First-principles data

Within rev-vdW-DF2, an ordered monolayer of the thiol C12H26S (R-SH → RS* + ½ H2, R = dodecyl) on bare CoSi2(111), ending in a Si-Co-Si trilayer (4.1 molecules per nm², 2 per cell) is found to have a total number of gauche linkages in the tails of 0 per cell, a mean number of adsorbate–substrate bonds of 2 per molecule, a mean d(S_mol–Si_surf) of 2.21 Å and a mean d(S_mol–Co_surf) of 2.34 Å. Within rev-vdW-DF2, an ordered monolayer of the alkyne C12H5F17 (R-C≡CH → RCC* + ½ H2, R = 1H,1H,2H,2H-perfluorodecyl) on bare Au(111) (2.29 molecules per nm², 1 per cell) (remark: without the herringbone reconstruction) is found to have a total number of gauche linkages in the tails of 0 per cell, a mean number of adsorbate–substrate bonds of 3 per molecule and a mean d(C_mol–Au_surf) of 2.29 Å. An ordered monolayer of the amine C4H11N (R-NH2 → RNH2*, R = butyl) on uncoated rutile-phase SnO2(110) (3.11 molecules per nm², 2 per cell) was studied in rev-vdW-DF2 (remark: sensitive to the slab's thickness), where its total number of gauche linkages in the tails equals 0 per cell, its mean number of adsorbate–substrate bonds equals 1 per molecule and its mean d(N_mol–Sn_surf) equals 2.29 Å.